DFT results

According to r2SCAN+rVV10, Ba substituting for K (site 2 of 2) in K2Li4AsSb in Pmm2 (1 in 8) has a theoretical largest gap near E_F of 0.783 eV and a theoretical E_LUMO − E_HOMO of 0.000 eV.